Computed values

r2SCAN+rVV10 gives VS2I2 in P-1 a degree of spin polarisation of a current flowing in the best direction of 0.0 %, a maximum altermagnetic spin splitting of 0.00 eV and an average altermagnetic spin splitting of 0.000 eV.
r2SCAN predicts that V2ClF5 in Imm2 has a degree of spin polarisation of a current flowing in the best direction of 0.0 %, a maximum altermagnetic spin splitting of 0.00 eV, an average altermagnetic spin splitting of 0.000 eV and an E(lowest non-altermagnetic order) − E(lowest altermagnetic order) of -41.7 meV per magnetic atom.
r2SCAN gives LiLa2MoO6 in P21/c a degree of spin polarisation of a current flowing in the best direction of 0.0 %, a maximum altermagnetic spin splitting of 0.00 eV, an average altermagnetic spin splitting of 0.000 eV and an E(lowest non-altermagnetic order) − E(lowest altermagnetic order) of -2.1 meV per magnetic atom.
r2SCAN+rVV10 gives NaAgHgCl5 in Cc a degree of spin polarisation of a current flowing in the best direction of 0.0 %, a maximum altermagnetic spin splitting of 0.00 eV, an average altermagnetic spin splitting of 0.000 eV and an E(lowest non-altermagnetic order) − E(lowest altermagnetic order) of -6.5 meV per magnetic atom.